At the N12 level, tetragonal Ni2ZnGe in P4/mmm, No. 123 shows a formation energy from the elements of -0.39 eV/atom.

According to MACE-MPA-0 (machine-learned potential), monoclinic ordered Sc2Si1.5Ge0.5O7 in Pm, No. 6 has a bulk modulus B_0 of 111 GPa.

At the r2SCAN level, monoclinic Cs2TlInTe2 in Pm, No. 6 shows an atomic volume of 45.8 Å3/atom.

At the HSE06 level, orthorhombic ordered Cd0.8Hg0.2S0.8Te0.2 in Imm2, No. 44 (+2% biaxial strain in the (001) plane) (remark: without LO-TO splitting) shows a top zone-centre optical mode of 266 1/cm.

At the LDA level, hexagonal Mg3Pd2CuGa3 in P-62m, No. 189 shows a density of electronic states g(E) within roughly 0.2 eV on either side of the Fermi level of 0.364 states/eV per atom.

According to PBEsol, tetragonal SrAuSn in P4/nmm, No. 129 has an in-plane ρ_0 × λ (⊥ c) of 12.95 10⁻¹⁶ Ω m², a ρλ product along [001] of 69.80 10⁻¹⁶ Ω m², a Hill-averaged Poisson ratio of 0.315, an aggregate compressional wave velocity V_P of 2.974 km s⁻¹, a polycrystalline transverse sound velocity of 1.544 km s⁻¹ and an elastic Debye temperature θ_D of 170.4 K.

At the rVV10 level, hexagonal cuprous cyanide (CuCN) in P6mm, No. 183 shows a lowest zone-centre optic mode frequency (negative when imaginary) of 203.9 1/cm.

At the HSE06 level, orthorhombic Mg2ZrO4 in Pbam, No. 55 shows a computed E_g of 5.54 eV.